Simulation summary

Calculations on a random alloy of Cu2.667Ag0.333AsS4 [Pmn21] with DFT-r2SCAN yield a mean atomic volume of 18.6 Å³ per atom. With r2SCAN+rVV10 with HSE06 band edges, we obtain for interstitial Cd in CdZnSe2 [R3m] (remark: further charges may be stable) a trap level E_t − E_v (1+/2+) of 1.66 eV, a trap depth E_c − E_t (1+/2+) of 0.07 eV, a trap level E_t − E_v (0/1+) of 1.70 eV and a trap depth E_c − E_t (0/1+) of 0.03 eV. With DFT-r2SCAN, we obtain for a (001)-oriented AuCd-type MoPt surface (top layer Pt, then Mo) a vacuum work function of 5.15 eV. Calculations on the (2-1-13) surface of Ca2Ti7O16 [R-3] (ending in 5 O over 3 O) with DFT-r2SCAN yield an offset of occupied surface levels above the VB edge of 0.11 eV and a direction-averaged surface stress (tensile positive) of 3.0 N/m. With r2SCAN+rVV10, we obtain for AuS2Br [C222_1, no. 20] an area-normalized exfoliation energy of 14.3 meV Å⁻², an exfoliation energy E_exf of 63 meV atom⁻¹ and an E_exf (lower-energy stacking) of 16.4 meV Å⁻². Calculations on a (10-11)-oriented intermetallic Zr2RuAl3 surface [P6_3/mmc, no. 194] (top layer Ru, then 2 Al) with DFT-r2SCAN yield a vacuum work function of 4.07 eV. With DFT-r2SCAN, we obtain for a (100) slab of potassium praseodymium fluoride (KPrF4) [Pnma, no. 62] (top layer a half-occupied layer of F, then 2 F and F) a shift of the outer F atoms toward the vacuum, relative to the slab midplane of -0.16 Å. Calculations on a (01-12) slab of calcium zirconium oxide (CaZrO3) [R-3, no. 148] (top layer O, then O and Ca, from the bulk band edges) with DFT-HSE06 yield a VBM depth below vacuum of 6.55 eV. Calculations on antisite O on the N sublattice in Zn4P6ON12 [I-43m, no. 217] with r2SCAN with HSE06 band edges yield a ZPL energy for hole capture by the 0 charge state of 3.70 eV, a Franck–Condon relaxation energy on hole trapping by the 0 charge state of 1.09 eV, a mean phonon energy E_ph for capture of a hole by the 0 charge state of 54 meV, a Huang–Rhys factor (lower bound) for hole capture in the 0 charge state of 20.0, a classical energy barrier for hole capture by multiphonon emission at charge 0 of 1.56 eV and a peak emission energy E_em for hole capture at charge 0 (if radiative) of 2.61 eV. With DFT-HSE06, we obtain for the (102) surface of MgHg2CdTe4 [I-42m] (ending in MgHg2CdTe4 over MgHg2CdTe4, from the bulk band edges) a conduction band minimum below the vacuum level of 4.53 eV. Calculations on C on Si's site next to Mg on Si's site in beta-Si3N4 [P63/m] with DFT-r2SCAN (remark: the host may rearrange around C_Si–Mg_Si(+1)) yield an E_bind (C(Si)[1+] + Mg(Si)[0] → (C(Si)-Mg(Si))[1+], positive = bound) of 2.14 eV. With r2SCAN+rVV10 with HSE06 band edges, we obtain for F substituting for S in cesium dysprosium sulfide (CsDyS4) [P4/nbm, no. 125] (in the growth regime where the defect forms most readily) a defect formation energy ΔH_D,q (q = -1, E_F = E_V) of 1.73 eV. With DFT-r2SCAN, we obtain for a (102) slab of mercury beryllium sulfide (HgBeS2) [I-42d, no. 122] (top layer S, then Hg2Be2S2) a surface energy σ of 0.41 J m-2. Calculations on rocksalt LaAs with r2SCAN+rVV10 yield a heat of formation of -1.83 eV atom⁻¹. As measured, it has a formation enthalpy of -73 kcal/mol (NaCl structure). With DFT-HSE06, we obtain for the Ga–vacancy pair moving on the In sublattice in indium phosphide (InP) (q = -3) (remark: this method missed its lab check) an activation energy for 3D migration of 2.33 eV. With DFT-r2SCAN, we obtain for a (100)-oriented intermetallic Sc5Ag4Zn surface [P4/mmm, no. 123] (top layer 4 Ag (out of Ag4Zn), then 5 Sc) a vacuum work function of 3.97 eV. Calculations on a missing O atom in delafossite CuAlO2 [R-3m, no. 166] (in the growth regime where the defect forms most readily) with r2SCAN with HSE06 band edges (remark: further charges may be stable) yield a formation energy with the Fermi level at midgap of 4.33 eV. With r2SCAN+rVV10 with HSE06 band edges, we obtain for interstitial H in Ag2In2Te3S [C2] (remark: further charges may be stable) a trap level E_t − E_v (1-/1+) of 0.97 eV and a trap depth E_c − E_t (1-/1+) of 0.10 eV. With r2SCAN with HSE06 band edges, we obtain for B substituting for Si in Ca4Al2Si2O11 [C2, no. 5] an unpaired-electron count n_unp at a net charge of +1 of 0.00, an unpaired-electron count n_unp at a net charge of 0 of 1 and an unpaired-electron count n_unp at a net charge of -1 of 0.00. With DFT-HSE06, we obtain for the (110) surface of Sr2MgRhO6 [I4/m] (ending in O over MgRhO2, from the bulk band edges) a conduction band minimum below the vacuum level of 5.69 eV. Calculations on diffusion of interstitial Ru in gallium nitride (GaN) (q = +2) with DFT-r2SCAN (remark: At the highest saddle the closed shell isn't the lowest electronic state; If the spin changes on the way, to 2 unpaired electrons, the barrier in r2SCAN could be as low as 2.25 eV; If the spin changes on the way, to 2 unpaired electrons, the barrier in HSE06 could be as low as 2.46 eV) yield a migration barrier in the (0 0 1) plane of 2.56 eV and an upper-bound estimate of the three-dimensional migration energy barrier of 3.00 eV. Calculations on Sn substituting for In in indium gallium nitride (InGaN2) [Pmc2_1, no. 26] (μ_i fixed by the host's decomposition phases) with r2SCAN with HSE06 band edges yield a formation energy with the Fermi level at midgap of -0.55 eV. Calculations on Mg on Ac's site in AcCl3 [P63/m] (in the growth that favours it most) with r2SCAN+rVV10 with HSE06 band edges yield a formation energy with the Fermi level at midgap of 1.17 eV. With r2SCAN with HSE06 band edges, we obtain for a native O interstitial in gallium niobium oxide (GaNbO4) [C2/m, no. 12] (in the growth regime where the defect forms most readily) a defect formation energy ΔH_D,q (q = +2, E_F = E_V) of -0.26 eV, a defect formation energy ΔH_D,q (q = +1, E_F = E_V) of 0.65 eV, a defect formation energy ΔH_D,q (q = 0, E_F = E_V) of 2.47 eV, a defect formation energy ΔH_D,q (q = -1, E_F = E_V) of 5.48 eV and a defect formation energy ΔH_D,q (q = -2, E_F = E_V) of 8.22 eV. Calculations on the (01-12) surface of Sc3S2 [R-3m] (ending in Sc over S, Sc and S) with DFT-r2SCAN yield a surface energy σ of 1.10 J m-2. With r2SCAN+rVV10, we obtain for a (11-20) slab of rubidium selenide (Rb2Se2) [P-62m, no. 189] (top layer Rb, then 2 Rb and 6 Se and, on the other side, top layer 2 Rb, then Rb and 6 Se) an average surface energy of 0.28 J m-2, an offset of occupied surface levels above the VB edge of 0.18 eV and a mean tensile surface stress averaged over in-plane directions of 0.2 N/m. Calculations on the (001) surface of Rb2WBr6 [C2/m] (ending in RbBr3 over W) with r2SCAN+U+rVV10 yield a calculated surface electronic gap of 1.46 eV. With DFT-HSE06, we obtain for a (100)-oriented SnGeO3 surface [P2_1/c, no. 14] (top layer O, then Ge, from the bulk band edges) a VBM depth below vacuum of 6.40 eV. Calculations on a (001)-oriented KBe2B3O7 surface [C2/c, no. 15] (top layer O, then Be, from the bulk band edges) with DFT-r2SCAN yield a conduction band minimum below the vacuum level of 0.92 eV. With r2SCAN+rVV10, we obtain for PtGeTe4 [C2/m] a Pt–Te nearest-neighbor distance of 2.71 Å and a Ge–Te nearest-neighbor distance of 2.79 Å. With DFT-r2SCAN, we obtain for a (0001) slab of strontium silver antimonide (SrAg4Sb2) [R-3m, no. 166] (top layer Ag, then Ag and Sb) a direction-averaged surface stress (tensile positive) of -0.7 N/m. Calculations on the (100) surface of Ti2Mn2CoIrSi2 [P-4m2] (ending in TiMnIrSi over TiMnCoSi, from the bulk band edges) with DFT-r2SCAN yield a conduction band minimum below the vacuum level of 4.20 eV.